formula	case	functional	remark	result
baddeleyite-type hafnium(IV) oxide	yttrium–tin defect pair (YHf–SnHf), in its lowest form at each charge	HSEsol	the supercell may bias an open shell's anisotropy; not checked against measurements	minimum principal component of the elastic dipole tensor for q = 0 (positive = expansive) 6.2 eV; middle principal value of the elastic dipole tensor P$_{ij}$ at q = 0 (positive = expands the crystal) 11.7 eV; largest eigenvalue of the defect force-dipole tensor at charge 0 (positive when the defect expands the lattice) 16.1 eV
wurtzite gallium mononitride	beryllium–manganese defect pair ($\mathrm{Be_{i}}$–$\mathrm{Mn_{Ga}}$), in its lowest form at each charge	DD-r2SCAN	not checked against measurements	lowest principal value of the force dipole tensor at defect charge q = +1, Fermi level at the top of the valence band (positive when it dilates the crystal) 8.8 eV; middle principal elastic dipole moment at charge +1, Fermi level at VBM (sign convention: positive expands the crystal) 11.5 eV; maximum eigenvalue of the elastic dipole tensor P$_{ij}$ for q = +1 and E$_{F}$ = E$_{VBM}$ (positive = expansive) 14.6 eV